Calculated properties

β-Ga2O3 (C2/m) with Cl on 2.78% of the O sites (1.6×10²¹ cm⁻³), periodic array of neutral dopants, site beside 3 Ga (1 of them tetrahedral), at the undoped r2SCAN lattice, site symmetry m, no spin-orbit coupling | DFT (r2SCAN) (remark: not checked against measurements) | Fermi level above the conduction band edge: 1.354 eV